DFT results

| compound | symmetry | functional | remark | ΔEf [eV/atom] | expt. |
|---|---|---|---|---|---|
| α-quartz O2Si | P3221 | PBE | doubtful: it includes the strain energy of another functional's geometry | -2.8 | formation enthalpy = -217.75 kcal/mol (α-quartz, 298 K, fluorine bomb calorimetry) |
| Pt4Ni2Ge3 | Amm2 | PBE | - | -0.3 | - |
| TiNbRu4Al2 | Pmm2 | r²SCAN+rVV10 | doubtful: it includes the strain energy of another functional's geometry | -0.4 | - |
| Co2GePt2Si3 | Pm | PBEsol | - | -0.7 | - |
| C2MgSc2 | P-6m2 | r²SCAN | - | 0.0 | - |
| AsInPSb | Pmm2 | PBE | - | 0.0 | - |
| HfPb3S9Ti2 | Cmmm | PET-MAD-S 1.6 (machine-learned potential) | - | -1.1 | - |
| MgSe2Zn | P3m1 | PET-OMat-S+D3(BJ) (machine-learned potential) | - | -0.9 | - |
| AgAlNCl | R3m | PBE | doubtful: it includes the strain energy of another functional's geometry | 0.2 | - |
| Mo2NbReS8 | P-6m2 | PBE+D3(BJ) | - | -0.9 | - |
| Ga2Te3 | R-3m | PET-OMat-S (machine-learned potential) | doubtful: it includes the strain energy of another functional's geometry | -0.1 | Ga2Te3 (α, F-43m): formation enthalpy = -239 kJ/mol |
| AgAl6Co3Pt2 | P-3m1 | SCAN | doubtful: it includes the strain energy of another functional's geometry | -0.8 | - |
| Ba2NbO6Ti | P4/mmm | LAK | doubtful: it includes the strain energy of another functional's geometry | -3.3 | - |
| SrSc2TiO6 | Imm2 | PBEsol | - | -3.3 | - |
| C2N4NbTa5 | Cm | r²SCAN | doubtful: it includes the strain energy of another functional's geometry | -1.0 | - |
| AlBNP | P3m1 | LDA | - | -0.5 | - |